First-principles data

According to HSE06 on r²SCAN geometries, a Ga atom (bonded to 5 O; 3.62 Å from the defect) (the lower in coupling of 2 such) at an O vacancy (charge 0; the missing O was bonded to 1 In and 2 Ga; nearest metals In at 1.3 Å, Ga at 1.8 Å, Ga at 2.4 Å, In at 3.3 Å and Zn at 3.5 Å) in amorphous multicomponent oxide with In, Ga and Zn cations in a mole ratio of 2:3:1 (remark: such values missed their lab check; a learned potential made the glass) has a C_Q (e²qQ/h) of ⁷¹Ga of -11.1 MHz.
According to r²SCAN with semicore states, a Ga atom (bonded to 4 O at 1.84 to 1.93 Å) in amorphous Ga2O3 (defect-free, quenched sample 5) (remark: such values missed their lab check; a learned potential made the glass) has a C_Q (e²qQ/h) of ⁷¹Ga of -18.1 MHz.
According to r²SCAN with semicore states, a Ga atom (bonded to 5 O at 1.88 to 2.05 Å) in amorphous In-Ga oxide (In:Ga = 2:1) (defect-free, quenched sample 7) (remark: such values missed their lab check; a learned potential made the glass) has a C_Q (e²qQ/h) of ⁷¹Ga of -15.3 MHz.
According to LAK on r²SCAN geometries, a Ga atom (bonded to 4 O; 3.41 Å from the defect) at an O vacancy holding one H (charge -1; as H on metal; the missing O was bonded to 1 In, 1 Ga and 1 Zn; nearest metals Zn at 2.2 Å, Ga at 2.2 Å, In at 2.5 Å, Ga at 2.8 Å and Zn at 3.1 Å) in amorphous multicomponent oxide with In, Ga and Zn cations in a mole ratio of 1:4:1 (remark: such values missed their lab check; a learned potential made the glass; it may ionize in a larger cell; metals trap two of the electrons, and in HSE06 such forms are almost never as stable as charge +1) has a C_Q (e²qQ/h) of ⁷¹Ga of -16.5 MHz.
According to LAK on r²SCAN geometries, a Ga atom (bonded to 4 O at 1.81 to 1.89 Å) (the higher in coupling of 2 such) in amorphous In-Ga oxide (In:Ga = 1:5) (defect-free, quenched sample 3) (remark: such values missed their lab check; a learned potential made the glass) has a C_Q (e²qQ/h) of ⁷¹Ga of -17.4 MHz.
According to LAK on r²SCAN geometries, a Ga atom (bonded to 4 O at 1.81 to 1.90 Å) (the lower in coupling of 2 such) in amorphous InGaO_x (In/Ga = 1/2) (quenched structure 6, no defects) (remark: such values missed their lab check; a learned potential made the glass) has a C_Q (e²qQ/h) of ⁷¹Ga of -16.5 MHz.
At the DFT-r2SCAN level, a Ga atom (with a share of the trapped electrons; neighbours O at 1.87, 1.90 and 1.91 Å; nearest metal Ga at 2.54 Å; 1.59 Å from the defect) at an O vacancy with one H 2.2 Å away (charge -1; as H on metal; the missing O was bonded to 2 Ga and 1 Zn; the metals nearest to the vacant site are Ga at 1.6 Å, Ga at 1.6 Å, Zn at 2.1 Å, Ga at 3.2 Å and Zn at 3.4 Å) in amorphous InGaZnO4 (cooled at 3 K/ps) (remark: such values missed their lab check; a learned potential made the glass; metals trap two of the electrons, and in HSE06 such forms are almost never as stable as charge +1) shows a C_Q (e²qQ/h) of ⁷¹Ga of -13.1 MHz and a quadrupolar asymmetry parameter η_Q of 0.88.
At the DFT-r2SCAN level, a Ga atom (bonded to 4 O; 2.77 Å from the defect) at an O vacancy holding one H (charge +1; as H on metal; the missing O was bonded to 1 In and 2 Ga; nearest metals Ga at 1.9 Å, In at 2.2 Å, Ga at 2.4 Å, Ga at 2.9 Å and Ga at 3.5 Å) in amorphous InGaO_x (In/Ga = 1/1) (remark: such values missed their lab check; a learned potential made the glass) shows a C_Q (e²qQ/h) of ⁷¹Ga of -6.7 MHz and a quadrupolar asymmetry parameter η_Q of 0.88.
According to LAK on r²SCAN geometries, a Ga atom (bonded to 5 O; 3.94 Å from the defect) at an O vacancy holding two H (charge +2; as one H on metal and a hydroxyl; the missing O was bonded to 2 Ga and 2 Zn; nearest metals Ga at 1.7 Å, Ga at 2.3 Å, Zn at 2.4 Å, Zn at 2.5 Å and Ga at 3.5 Å) in amorphous Ga-Zn oxide (Ga:Zn = 2:1) (remark: such values missed their lab check; a learned potential made the glass) has a C_Q (e²qQ/h) of ⁷¹Ga of -19.7 MHz.
According to LAK on r²SCAN geometries, a Ga atom (with a share of the trapped electrons; neighbours O at 1.88, 1.90 and 1.95 Å; nearest metal In at 2.61 Å; 2.33 Å from the defect) at interstitial H (charge -1; as a hydroxyl; nearest metals Ga at 2.3 Å, In at 2.4 Å, Ga at 2.6 Å, In at 2.6 Å and In at 3.4 Å) in amorphous In-Ga oxide (In:Ga = 3:1) (remark: such values missed their lab check; a learned potential made the glass; it may ionize in a larger cell; metals trap two of the electrons, and in HSE06 such forms are almost never as stable as charge +1; the sign means little, as η is near 1) has a C_Q (e²qQ/h) of ⁷¹Ga of 17.8 MHz and a quadrupolar asymmetry parameter η_Q of 0.97.
At the DFT-r2SCAN level, a Ga atom (bonded to 4 O; 2.29 Å from the defect) at interstitial H (charge -1; as a hydroxyl; nearest metals Ga at 2.3 Å, Zn at 2.4 Å, Zn at 2.6 Å, Zn at 2.7 Å and Zn at 3.0 Å) in amorphous Ga-Zn oxide (Ga:Zn = 1:2) (remark: such values missed their lab check; a learned potential made the glass; metals trap two of the electrons, and in HSE06 such forms are almost never as stable as charge +1; includes a lasting rearrangement of the glass) shows a C_Q (e²qQ/h) of ⁷¹Ga of 18.3 MHz and a quadrupolar asymmetry parameter η_Q of 0.19.
According to DFT-r2SCAN, a Ga atom (bonded to 4 O; 3.73 Å from the defect) at an O vacancy (charge +2; the missing O was bonded to 2 Ga and 1 Zn; nearest metals Zn at 2.1 Å, Ga at 2.1 Å, Ga at 2.5 Å, Ga at 3.1 Å and Ga at 3.7 Å) in amorphous Ga-Zn oxide (Ga:Zn = 1:1) (remark: such values missed their lab check; a learned potential made the glass; includes a lasting rearrangement of the glass) has a C_Q (e²qQ/h) of ⁷¹Ga of -14.0 MHz and a quadrupolar asymmetry parameter η_Q of 0.80.
At the HSE06 on r²SCAN geometries level, a Ga atom (neighbours O at 1.88, 1.88, 1.95, 2.02 and 2.08 Å; nearest metal Ga at 2.78 Å; 3.63 Å from the defect) at an O vacancy (charge +2; the missing O was bonded to 1 In and 3 Ga; nearest metals In at 2.0 Å, Ga at 2.3 Å, Ga at 2.3 Å, Ga at 2.6 Å and Ga at 3.4 Å) in amorphous multicomponent oxide with In, Ga and Zn cations in a mole ratio of 1:2:1 (remark: such values missed their lab check; a learned potential made the glass; includes a lasting rearrangement of the glass) shows a C_Q (e²qQ/h) of ⁷¹Ga of -16.6 MHz and a quadrupolar asymmetry parameter η_Q of 0.77.
At the HSE06 on r²SCAN geometries level, a Ga atom (bonded to 4 O; 3.96 Å from the defect) at interstitial H (charge -1; as H on metal; nearest metals Ga at 1.6 Å, In at 2.3 Å, Zn at 2.7 Å, In at 2.8 Å and In at 3.3 Å) in amorphous multicomponent oxide with In, Ga and Zn cations in a mole ratio of 3:2:1 (remark: such values missed their lab check; a learned potential made the glass; usually not the lowest form at this charge) shows a C_Q (e²qQ/h) of ⁷¹Ga of -14.2 MHz.
According to LAK on r²SCAN geometries, a Ga atom (bonded to 5 O; 2.69 Å from the defect) at an O vacancy holding one H (charge +1; as H on metal; the missing O was bonded to 3 In; nearest metals In at 2.1 Å, In at 2.2 Å, In at 2.6 Å, Ga at 2.7 Å and Ga at 3.2 Å) in amorphous multicomponent oxide with In, Ga and Zn cations in a mole ratio of 2:1:3 (remark: such values missed their lab check; a learned potential made the glass) has a C_Q (e²qQ/h) of ⁷¹Ga of 17.8 MHz.
At the HSE06 on r²SCAN geometries level, a Ga atom (with a share of the trapped electrons; neighbours O at 1.89, 1.89 and 1.94 Å; nearest metal Ga at 2.39 Å; 2.52 Å from the defect) at an O vacancy (charge 0; the missing O was bonded to 3 Ga; nearest metals Ga at 1.6 Å, Ga at 2.5 Å, Zn at 2.6 Å, Ga at 2.6 Å and Ga at 3.3 Å) in amorphous multicomponent oxide with In, Ga and Zn cations in a mole ratio of 1:3:2 (remark: such values missed their lab check; a learned potential made the glass) shows a C_Q (e²qQ/h) of ⁷¹Ga of -25.4 MHz and a quadrupolar asymmetry parameter η_Q of 0.38.
At the LAK on r²SCAN geometries level, a Ga atom (neighbours O at 1.83, 1.84 and 1.93 Å; H at 1.55 Å; nearest metal Zn at 2.97 Å; 1.55 Å from the defect) at an O vacancy holding one H (charge -1; as H on metal; the missing O was bonded to 3 Ga; nearest metals Ga at 1.6 Å, Ga at 2.1 Å, Ga at 2.2 Å, Zn at 3.2 Å and Ga at 3.6 Å) in amorphous GaZnO_x (Ga/Zn = 5/1) (remark: such values missed their lab check; a learned potential made the glass; metals trap two of the electrons) shows a C_Q (e²qQ/h) of ⁷¹Ga of -21.3 MHz and a quadrupolar asymmetry parameter η_Q of 0.87.
At the DFT-r2SCAN level, a Ga atom (with a share of the trapped electrons; neighbours O at 1.84, 1.87 and 1.90 Å; nearest metal In at 2.63 Å; 1.93 Å from the defect) at an O vacancy (charge 0; the missing O was bonded to 1 In, 1 Ga and 2 Zn; nearest metals In at 1.6 Å, Ga at 1.9 Å, Zn at 2.1 Å, Zn at 2.1 Å and Zn at 3.5 Å) in amorphous multicomponent oxide with In, Ga and Zn cations in a mole ratio of 1:3:6 (remark: such values missed their lab check; a learned potential made the glass) shows a C_Q (e²qQ/h) of ⁷¹Ga of 14.7 MHz and a quadrupolar asymmetry parameter η_Q of 0.66.
At the LAK on r²SCAN geometries level, a Ga atom (neighbours O at 1.81, 1.84 and 1.93 Å; H at 1.60 Å; nearest metal Ga at 3.05 Å; 1.6 Å from the defect) at an O vacancy holding two H (charge +2; as one H on metal and a hydroxyl; the missing O was bonded to 1 In, 1 Ga and 1 Zn; nearest metals Ga at 1.7 Å, In at 2.3 Å, Zn at 2.4 Å, In at 3.3 Å and Zn at 3.4 Å) in amorphous multicomponent oxide with In, Ga and Zn cations in a mole ratio of 2:1:2 (remark: such values missed their lab check; a learned potential made the glass) shows a C_Q (e²qQ/h) of ⁷¹Ga of 23.2 MHz and a quadrupolar asymmetry parameter η_Q of 0.78.
At the LAK on r²SCAN geometries level, a Ga atom (bonded to 4 O; 3.71 Å from the defect) at interstitial H (charge -1; as H on metal; nearest metals Zn at 1.6 Å, In at 2.6 Å, Zn at 2.7 Å, Ga at 3.1 Å and Zn at 3.1 Å) in amorphous multicomponent oxide with In, Ga and Zn cations in a mole ratio of 5:1:6 (remark: such values missed their lab check; a learned potential made the glass; usually not the lowest form at this charge; includes a lasting rearrangement of the glass; the sign means little, as η is near 1) shows a C_Q (e²qQ/h) of ⁷¹Ga of 23.6 MHz.